Simulation summary

## gaseous MnO, name: manganese monoxide
G0W0@ωB97X-D3(BJ)//ωB97X-D3(BJ) results
remark: not checked against measurements
binding energy of occupied level 7, counted from the highest, with levels of like energy grouped: 13.0 eV
binding energy of occupied level 8, counted from the highest, with levels of like energy grouped: 26.2 eV

## a free-standing (101) film of 6 cation layers cut from tetragonal (P42/nmc) HfO2, indexed on a 3.6 × 3.6 × 5.2 Å cell, with 2 H2O taken up on each face, doped with 2 La for Hf and 1 O vacancy per 45 Å² cell, dopants in the second cation layer at the face with the lower vacuum level before doping
one-shot HSE06 on r2SCAN+rVV10 orbitals and geometries results
remark: the same calculation in r2SCAN+rVV10 missed its lab check; the doped film is only metastable with the dopants in the middle
segregation energy relative to the film center (negative if favorable): -0.121 eV per La

## the reaction cyclo[CCHCH2CHCCHCH2CH]* + O* → cyclo[CCCH2CHCCHCH2CH]* + OH* on Pt(111)
r2SCAN+rVV10//rev-vdW-DF2 results
remark: not checked against measurements
surface reaction energy ΔE, each adsorbate in its own cell: 0.20 eV

## Al(C₂H₅)₃(ads) on (Al,Rh)-terminated RhAl(110) with C₂H₅(ads) already present at 4.0 nm⁻², supercell area of 1.01 nm²
RPBE//rev-vdW-DF2 results
remark: the same calculation in rev-vdW-DF2 missed its lab check on clean surfaces; it may split as it lands
adsorption energy, with more negative values meaning stronger binding: 1.48 eV
ΔE_ads relative to the clean surface (positive = weaker adsorption): 1.64 eV

## amorphous In-Ga-Zn-O (In:Ga:Zn = 2:1:3), Zn atom (bonded to 4 O at 1.93 to 2.27 Å), non-defective cell, melt-quench realization 6
r2SCAN with semicore states results
remark: such values missed their lab check; a learned potential made the glass
⁶⁷Zn quadrupole coupling constant (C_Q): 27.7 MHz

## Ge(111), with one H on each top Ge atom, etch step (*Ge)3Ge(NH2) + HF(g) → (*Ge)2GeF(NH2) + *GeH (HF breaking the Ge-Ge back bond), 1.25 nm² cell
HSE06-D3(BJ)//r2SCAN+rVV10 results
remark: r2SCAN+rVV10 missed its lab check on barriers; a higher saddle may lie on the way; a lower path may exist
Ea from the adsorbed state: 2.52 eV
saddle-point energy relative to the separated reactants: 1.90 eV
activation barrier in the reverse direction: 1.30 eV

## NH₃-mediated Sn–O bond scission in aqueous Sn(CH₃)(OH)₂-OSn(OH)₂CH₃ (a molecular model of a tin-oxo photoresist), 3 added explicit waters, c(etchant) = 1 mol/L, via initial addition of the new group to the metal
ωB97M-V/SMD//B3LYP-D4 results
remark: this method missed its lab check; the change with temperature is unreliable; the metal has fewer neighbors than in many solids, so may react far more easily than its film; the metal may hold too few waters; ωB97M-V's barriers on metals are below measured ones; forms with a further bridge, which can be much lower, were left out
free energy of activation ΔG_act (80 °C, max. rise from reactants or any prior minimum): 24.9 kJ/mol
per-bond log10 TST rate (rate in s⁻¹) for 1 M etchant at T = 80 °C: 9.2

## a single Al adatom at a B step (with a triangular microfacet) of Zn(0001)
transition-state theory on r2SCAN+rVV10 results
remark: this method missed its lab check on barriers; the adatom is metastable, as it's lower once it enters or rearranges the surface; probably depends on the cell's size; the prefactor is assumed, and may be tenfold off; only a scale, as the barrier is under 3 kT
adatom jump rate per path on the terrace at 250 °C: 4.5e+11 s⁻¹
adatom jump rate per path on the terrace at 400 °C: 7.3e+11 s⁻¹